An ordered alloy with Sn on 1 of 16 W sites in W [Im-3m] (neutral W15Sn cell of symmetry Pm-3m) was studied in r²SCAN (remark: good to about 1 Å³), where its volume change per Sn atom (from the pure host) equals 3.4 Å³.